{"compound": "Ru(0001)-adsorbed Si(CH3)(N(C(CH3)(NCH3))(CH3))", "method": "rev-vdW-DF2", "intramolecular Si–C bond length of the adsorbed species [angstrom]": 1.89}